First-principles data

[revPBE] VCl3 in R-3, sheet, 1 layer: work function = 5.6 eV
[DFT (PBE)] Ta3CN2 in Amm2, (010) surface, 18.5 Å film: surface energy = 3.0 J/m2
[DFT (PBE)] KTiSe2 in R3m, #160, (11-20) facet, 3.7 Å film: largest spin moment on one atom = 0.871 μB
[DFT (PBE)] GeSc2Se2Te2 in Imm2, (010) surface, 5.7 Å film (remark: doubtful: it includes the strain energy of another functional's geometry): surface energy = 0.1 J/m2